compound; space group; functional; remark; result
β-selenium dioxide; -; DFT (r2SCAN); signs depend on the cell's orientation; "second-harmonic coefficient (d33) -7.86 pm/V; second-harmonic coefficient (d31) -5.92 pm/V; second-harmonic coefficient (d32) -0.90 pm/V"
KAg₂SbS₄; #121; DFT (r2SCAN); signs depend on the cell's orientation; second-harmonic coefficient (d14) -23.6 pm/V
InGa3O6; Cm; DFT (r2SCAN); signs depend on the cell's orientation; "second-harmonic coefficient (d11) -2.50 pm/V; second-harmonic coefficient (d32) -1.03 pm/V; second-harmonic coefficient (d33) 0.49 pm/V; second-harmonic coefficient (d31) -0.46 pm/V; second-harmonic coefficient (d13) 0.25 pm/V; second-harmonic coefficient (d12) -0.18 pm/V"
ZnTa₂O₆ (zinc tantalate); #44; DFT (r2SCAN); signs depend on the cell's orientation; "second-harmonic coefficient (d33) -13.5 pm/V; second-harmonic coefficient (d32) 3.47 pm/V; second-harmonic coefficient (d31) 2.19 pm/V"
HgAsP; #160; DFT (r2SCAN); signs depend on the cell's orientation; "second-harmonic coefficient (d22) -63.4 pm/V; second-harmonic coefficient (d31) 38.3 pm/V; second-harmonic coefficient (d33) 37.8 pm/V"
Ba₂YInS₅; #36; DFT (r2SCAN); signs depend on the cell's orientation; "second-harmonic coefficient (d31) -9.32 pm/V; second-harmonic coefficient (d33) 2.28 pm/V; second-harmonic coefficient (d32) 1.25 pm/V"
TeO₂ (tellurium dioxide); #46; DFT (r2SCAN); signs depend on the cell's orientation; "second-harmonic coefficient (d31) -8.74 pm/V; second-harmonic coefficient (d32) 1.49 pm/V; second-harmonic coefficient (d33) 0.46 pm/V"
BaAu2GeSe3S; P1; DFT (r2SCAN); signs depend on the cell's orientation; "second-harmonic coefficient (d22) 3.35 pm/V; second-harmonic coefficient (d33) -2.52 pm/V; second-harmonic coefficient (d31) 1.65 pm/V; second-harmonic coefficient (d14) -0.26 pm/V"
ZrSnSi₂O₇; #5; DFT (r2SCAN); signs depend on the cell's orientation; "second-harmonic coefficient (d22) 6.56 pm/V; second-harmonic coefficient (d14) -1.65 pm/V; second-harmonic coefficient (d16) -1.44 pm/V; second-harmonic coefficient (d23) 1.43 pm/V"
ZrW2O8; Pmn21; DFT (r2SCAN); signs depend on the cell's orientation; "second-harmonic coefficient (d33) -2.55 pm/V; second-harmonic coefficient (d31) -0.35 pm/V; second-harmonic coefficient (d32) -0.24 pm/V"
ordered Hf₀.₅Zr₀.₅O₂; #115; DFT (r2SCAN); signs depend on the cell's orientation; second-harmonic coefficient (d31) 1.01 pm/V
defect chalcopyrite magnesium gallium selenide; -; DFT (r2SCAN); signs depend on the cell's orientation; "second-harmonic coefficient (d14) 24.4 pm/V; second-harmonic coefficient (d31) -5.26 pm/V"